DFT results

PBEsol on r2SCAN+rVV10 geometries gives a wurtzite Al0.67Sc0.33N(0001) film sandwiched between two Mo(110) electrodes under short-circuit boundary conditions (8 cation planes thick, ordered alloy with zigzag chains of the rarer cation, bcc Mo strained to fit the film, single domain, with Y in place of all the outermost cations at its top interface, polarized toward the top interface) (remark: the same calculation in HSE06 missed its lab check; an interface reacted) an electron barrier (interface that the polarization points away from) of 0.80 eV, an electron barrier (interface that the polarization points toward) of 1.40 eV, a hole barrier (interface that the polarization points away from) of 2.08 eV and a hole barrier (interface that the polarization points toward) of 1.49 eV.

r2SCAN+rVV10 gives a loss peak (mostly the bend of NH bonded to two Si) in the infrared difference spectrum (after less before, reacting groups only, field normal to the surface, 20 cm-1 line width) of the step N-H* + MoCl5 → N-MoCl4* + HCl on NH2/NH-terminated β-Si3N4(0001) (6.0 NH2 nm⁻², 6.0 NH nm⁻²) (1.5 nm² surface cell) (remark: not checked against measurements; other bonds also changed, which the equation doesn't show; the product may have lower forms) an infrared intensity lost (per cell, as that of one line of the same height) of 28 km/mol.

ωB97M-V/SMD//B3LYP-D4 with 12 explicit outer waters gives Ce(C4H2O4)(H2O)8⁺ (aq) (capped square antiprismatic, doublet, ligand bound by 1 carboxyl O; ligand, in any protonation state: maleate) a total intrinsic atomic orbital charge on the outer waters of 0.20 e.

HSE gives Ga on Si's site near the interface of amorphous SiO2 on amorphous InGaZnO4 (0.1 Å into the amorphous SiO2 from interface 1, at a site bonded to 4 O) (remark: one site in one model; this method missed its lab check) a vertical level above valence band of amorphous InGaZnO4 (charge 0 to -1) of 2.79 eV, a relaxation energy after the vertical transition (charge 0 to -1) of 1.73 eV and a mass-weighted displacement ΔQ between the charge states (0/-1) of 4.9 amu^½ Å.

r²SCAN predicts that a Pt interstitial defect in tritantalum pentanitride (Cmcm, no. 63) has a Bader charge of the Pt atom (defect charge +4) of 0.99 e, a Bader charge of the Pt atom (defect charge +2) of 0.45 e and a Bader charge of the Pt atom (defect charge 0) of -0.17 e.

HSE predicts that interstitial O near the SiO2/Si0.5Ge0.5(001) interface, with Si0.5Ge0.5 strained to match Si (within amorphous SiO2, 0.3 Å off interface 1, attached to 2 Si in charge state q = 0, to 2 Si in charge state q = -2) (remark: one site in one model) has a net spin moment (charge state 0) of 0.00 μB, a length of the O atom's shortest bond, to Si (charge state 0) of 1.608 Å and an intrinsic atomic orbital (IAO) charge of the O atom (charge state 0) of -0.90 e.

r2SCAN-D4/SMD//B3LYP-D4 with 12 explicit outer waters gives the reaction [Pt(C3H3O4)(H2O)3]⁺ ⇌ [Pt(C3H2O4)(H2O)2] + H2O + H⁺ in aqueous solution (ligand, in any protonation state: malonate) (remark: the same calculation in ωB97M-V/SMD missed its lab check; the method's mean absolute error on like measurements is 2.6 log units) a pKa at 25 °C of -2.9.

HSE06 on r2SCAN+rVV10 geometries predicts that tetragonal (P42/nmc) ZrO2 with Se on 1.56% of the anion sites (stress-free, Zr32O63Se cell) (remark: not checked against measurements) has a highest filled level relative to the polar Pca21 phase's (aligned at the anions) of -0.24 eV and a lowest empty level relative to the polar Pca21 phase's (aligned at the anions) of 0.18 eV.